Computed values

r2SCAN+rVV10 run on Mo(110) surface with a 1/2 ML (2×1) oxygen overlayer in threefold sites, surface Mo atom (bonded to 2 O and 10 Mo, and to Cl of the adsorbate; 1.1 Å below the adsorbate-free surface's top heavy atom) beside reacted Si(nPr)Cl3 (split into C3H7Cl2Si (on O) and Cl (on Mo)), coverage 0.89 per nm² (remark: other products may be lower) finished: shortest Mo-O bond distance = 2.04 Å, d_max(Mo–O) = 2.26 Å, shortest Mo–Mo bond = 2.68 Å, longest Mo-Mo bond distance = 3.17 Å, Mo–Cl bond length to the adsorbate = 2.56 Å